Bi4ZnO9 (P2/c) | HSE06 hybrid DFT | calculated smallest direct band-gap energy Eg,dir: 2.36 eV | calculated E_gap with SO coupling: 2.35 eV
Mg20Sb13 (R-3m) | r²SCAN+rVV10 | magnetization M: 0.0 μB per atom